Calculated properties

We ran transition-state theory on r2SCAN+rVV10 on the reaction O-H* + RuCpEt(CO)2 → O-RuEt(CO)2* + CpH (RuCpEt(CO)2 = dicarbonyl(cyclopentadienyl)(ethyl)ruthenium) on OH-terminated amorphous Al2O3 (7.2 OH nm⁻²) (surface cell area 1.11 nm², p = 10 Pa) (remark: this method missed its lab check on sticking probabilities; a higher saddle may lie on the way; includes a surface proton's move; one patch of a glass that a learned potential made; the slab has a lower form) and found that its Arrhenius activation energy of the reaction from the adsorbed state at 250 °C is 1.14 eV, its log10 of the pre-exponential factor for the reaction from the adsorbed state in s⁻¹ at 250 °C is 12.7 and its log10 k_fwd (k_fwd in s⁻¹, adsorbed reactant) at 250 °C is 1.7.
We ran transition-state theory on HSE06-D3(BJ)//r2SCAN+rVV10 on the reaction Ru(chd)(CO)3 → Ru(chd)(CO)2* + CO (Ru(chd)(CO)3 = tricarbonyl(1,3-cyclohexadiene)ruthenium) at a full inhibitor layer of (dimethylamino)trimethylsilane (bound by SiMe3(NMe2) + H* → SiC3H9* + C2H7N; 2.8 per nm²) on amorphous SiO2 with 4.1 OH per nm² (1.45 nm² cell, gas at 10 Pa) (remark: not checked against measurements; from a constrained structure, not a true saddle; one patch of a glass that a learned potential made; the slab has a lower form; with estimated vibrations) and found that its Arrhenius activation energy of the reaction from the adsorbed state at 250 °C is 2.22 eV, its log10 k_fwd (k_fwd in s⁻¹, adsorbed reactant) at 250 °C is -7.5 and its log10 of the probability of reaction per gas-surface collision at 250 °C is -21.1.
When the reaction CH3O3S* + H2 → MeSO3H + H* at a full inhibitor layer of methanesulfonic acid (bound by MeSO3H + NH2* → CH3SO3* + NH3; 3.4 per nm²) on amorphous Si3N4 with surface densities of 4.3 NH2 and 4.3 NH per nm² (surface cell area 1.16 nm², p = 10 Pa) is calculated with transition-state theory on ωB97M-V//r2SCAN+rVV10 (remark: r2SCAN+rVV10 missed its lab check on layers' densities and losses; its edge-sharing tetrahedra may be unusually reactive; one patch of a glass that a learned potential made; the slab has a lower form), the Arrhenius activation energy of the reaction from the adsorbed state at 250 °C is 2.28 eV, the log10 k_fwd (k_fwd in s⁻¹, adsorbed reactant) at 250 °C is -12.4, the log10(k_−1/s⁻¹) for the reverse step at 250 °C is -0.2, the Ea for desorption of the gaseous product (Arrhenius, 250 °C) is 0.60 eV, the 250 °C desorption rate constant of the gaseous product, as log10(k/s⁻¹) is 10.3 and the log10 of the probability of reaction per gas-surface collision at 250 °C is -25.2.
We ran transition-state theory on r2SCAN+rVV10 on the reaction Ru(EtCp)2 → C14H17Ru* + H* (by C-H scission; Ru(EtCp)2 = bis(ethylcyclopentadienyl)ruthenium) at a full inhibitor layer of pyridine (bound by pyridine → pyridine*; 2.5 per nm²), less one molecule per cell, on clean Ru(0001) surface (surface cell area 1.57 nm², p = 10 Pa) (remark: not checked against measurements; with estimated vibrations) and found that its Arrhenius activation energy of the reaction from the adsorbed state at 250 °C is 0.99 eV, its log10 of the pre-exponential factor for the reaction from the adsorbed state in s⁻¹ at 250 °C is 12.8, its log10 k_fwd (k_fwd in s⁻¹, adsorbed reactant) at 250 °C is 3.3, its log10(k_−1/s⁻¹) for the reverse step at 250 °C is 9.4 and its log10 of the probability of reaction per gas-surface collision at 250 °C is -3.8.
We ran transition-state theory on optB88-vdW//r2SCAN+rVV10 on the reaction Hf(NMe2)4 → C8H23HfN4* + H* (by C-H scission; Hf(NMe2)4 = tetrakis(dimethylamido)hafnium) at a full inhibitor layer of butanal (bound by butanal → C4H7O* + ½ H2; 4.0 per nm²) on clean W(110) surface (surface cell area 1.48 nm², p = 10 Pa) (remark: not checked against measurements; an unconfirmed saddle; with estimated vibrations) and found that its Arrhenius activation energy of the reaction from the adsorbed state at 250 °C is 1.26 eV, its log10 k_fwd (k_fwd in s⁻¹, adsorbed reactant) at 250 °C is -3.6 and its log10 of the probability of reaction per gas-surface collision at 250 °C is -15.1.
When the reaction Ru(chd)(CO)3 → C9H7O3Ru* + H* (by C-H scission, on the surface's metal atoms; Ru(chd)(CO)3 = tricarbonyl(1,3-cyclohexadiene)ruthenium) at a full inhibitor layer of butylphosphonic acid (bound by BuPO3H2 → PC4H10O3* + ½ H2; 5.6 per nm²), less one molecule per cell, on bare (100) face of TiN (surface cell area 1.78 nm², p = 10 Pa) is calculated with transition-state theory on optB88-vdW//r2SCAN+rVV10 (remark: not checked against measurements; from a constrained structure, not a true saddle; with estimated vibrations), the Arrhenius activation energy of the reaction from the adsorbed state at 250 °C is 3.62 eV, the log10 k_fwd (k_fwd in s⁻¹, adsorbed reactant) at 250 °C is -22.5 and the log10 of the probability of reaction per gas-surface collision at 250 °C is -34.3.
We ran transition-state theory on optB88-vdW//r2SCAN+rVV10 on the reaction O-H* + HfCp2Me2 → O-Hf(C5H5)2Me* + CH4 (HfCp2Me2 = bis(cyclopentadienyl)dimethylhafnium) at a full inhibitor layer of acetic acid (bound by AcOH + OH* → C2H3O2* + H2O; 6.7 per nm²), less one molecule per cell, on amorphous HfO2 with 6.7 OH per nm² (1.19 nm² cell, gas at 10 Pa) (remark: not checked against measurements; a surface atom is drawn up, over an unknown barrier; an unconfirmed saddle; one patch of a glass that a learned potential made; with estimated vibrations) and found that its Arrhenius activation energy of the reaction from the adsorbed state at 250 °C is 1.29 eV, its log10 k_fwd (k_fwd in s⁻¹, adsorbed reactant) at 250 °C is -0.9, its log10(k_−1/s⁻¹) for the reverse step at 250 °C is -11.6 and its log10 of the probability of reaction per gas-surface collision at 250 °C is -10.9.